Simulation summary

V_O defect in the vicinity of the interface between Al2O3 and the As-terminated (001) surface of In0.5Ga0.5As, 1.8 Å deep in a-Al2O3 from interface 1 (top As-terminated (001) surface of In0.5Ga0.5As)
functional: HISS
remark: one site in one model; shallow levels aren't counted
stable charge state q for E_F anywhere in the In0.5Ga0.5As band gap: 0.00 e